| compound | symmetry | case | theory | result |
|---|---|---|---|---|
| bromellite (beryllium oxide) | - | lithium replacing beryllium next to a hydrogen interstitial, charge state 0, Cs symmetry | DFT (r2SCAN) | length of the defect's H-O bond 0.964 angstrom; H...O separation between the hydrogen of the defect and the closest acceptor it points towards 2.006 angstrom; length of the defect's Li-H bond 1.677 angstrom; total spin magnetic moment 0 Bohr magnetons |
| hexagonal La2O3 | P-3m1 | Ge on La's site next to interstitial H, charge +2, C1 symmetry | PBEsol at r2SCAN's lattice | length of the defect's H-O bond 1.002 angstrom; H...O separation between the hydrogen of the defect and the closest acceptor it points towards 1.747 angstrom |
| α-tin monoxide | P4/nmm | sodium replacing tin next to a hydrogen interstitial, C1-symmetric defect with net charge 0 | HSE06 at r2SCAN's lattice | length of the defect's H-O bond 0.977 angstrom; average distance between the defect Na atom and 3 neighboring O atoms 2.271 angstrom |